First-principles data

When Ca$_2$HgNAs in #123 is calculated with r2SCAN meta-GGA, the elastic tensor component C$_{33}$ is 143.0 GPa, the elastic tensor component C$_{44}$ is 38.72 GPa, the Poisson's ratio ν$_H$ in the Hill approximation is 0.254, the longitudinal wave speed c$_L$ in a polycrystal is 4.589 km/s, the aggregate shear-wave velocity V$_S$ is 2.636 km/s and the Debye temperature derived from elastic moduli is 319.0 K.
We ran DFT (PBEsol) on TiMoCu in #129 and found that its elastic tensor component C$_{33}$ is 309.7 GPa, its elastic tensor component C$_{44}$ is 77.84 GPa, its direction-averaged ω$_p$ is 4.636 eV, its intraband plasma frequency ω$_p$ (E ∥ ab) is 4.966 eV, its ħω_p,c is 3.895 eV and its bulk resistivity × MFP, directional mean is 11.16 10⁻¹⁶ Ω m².
When Mg$_3$Hg$_2$ZnSe$_6$ in #156 is calculated with DFT (PBEsol), the elastic tensor component C$_{33}$ is 82.53 GPa, the elastic tensor component C$_{44}$ is 13.39 GPa, the Poisson's ratio ν$_H$ in the Hill approximation is 0.360, the longitudinal wave speed c$_L$ in a polycrystal is 3.666 km/s, the aggregate shear-wave velocity V$_S$ is 1.713 km/s and the Debye temperature derived from elastic moduli is 192.8 K.
When B$_4$Al$_2$PSb$_5$ in #156 is calculated with DFT (PBEsol), the elastic tensor component C$_{33}$ is 204.9 GPa, the elastic tensor component C$_{44}$ is 41.04 GPa, the Poisson's ratio ν$_H$ in the Hill approximation is 0.257, the calculated Vickers hardness (empirical relation) is 7.609 GPa, the longitudinal wave speed c$_L$ in a polycrystal is 5.473 km/s and the aggregate shear-wave velocity V$_S$ is 3.132 km/s.